Calculated properties

PET-OMat-S (machine-learned potential) gives NbMo2Pt2Si6 (niobium molybdenum platinum silicide) in Cm a formation energy of -0.36 eV per atom.
HSE predicts that SrP (strontium phosphide) in P6_3/mmc (initial structure: NiAs type) has a density of states within about 0.2 eV of the Fermi level of 0.781 states/eV per atom.
HSE06+D3(BJ) predicts that In2Ga2Se3Te3 in P2/m has a density of states within about 0.2 eV of the Fermi level of 0.176 states/eV per atom.
DFT-LDA gives LaMnSiN in P4/nmm (non-spin-polarized) a density of states within about 0.4 eV of the Fermi level of 0.740 states/eV per atom.